trigonal NaTlMnBr$_6$ (#149)
functional: r2SCAN+U+rVV10
closest Mn–Br contact distance: 2.69 angstrom
closest Tl–Br contact distance: 2.79 angstrom
closest Na–Br contact distance: 2.84 angstrom

rhombohedral K$_3$CeY$_3$Se$_8$ (#166)
functional: r2SCAN+rVV10
closest Ce–Se contact distance: 2.86 angstrom
closest Y–Se contact distance: 2.87 angstrom
closest K–Se contact distance: 3.28 angstrom